Calculated properties

DFT-PBE predicts that NbSiCSn (space group P3m1, trigonal) (remark: doubtful: it includes the strain energy of another functional's geometry) has a ΔEf of 0.59 eV/atom.